First-principles data

- CuGe4Se3Te2 (I4mm), at 3 GPa: r²SCAN volume 22.0 Å³ per atom
- ordered Ta0.5Nb0.5Pt7 (P-1, no. 2): GGA-PBEsol formation energy -0.41 eV per atom
- PtTl2F6 (P-3m1): DSH computed band gap 5.20 eV
- Pb5SnSe6 (P-3m1, no. 164): HSE computed band gap 0.56 eV
- potassium hexafluoroantimonate (Fm-3m, no. 225), +0.5% [001] uniaxial strain: GGA-PBEsol volume 23.3 Å³ per atom
- WPd (P4/nmm, no. 129): GGA-PBEsol density of states within about 0.2 eV of the Fermi level 1.097 states/eV per atom, mean Fermi velocity 2.587 10⁵ m/s
- kesterite CdCu2GeSe4 (I-4): GGA-PBEsol volume 22.8 Å³ per atom
- TaCo3Al2 (P4/mmm, no. 123): HSE density of states within about 0.2 eV of the Fermi level 0.283 states/eV per atom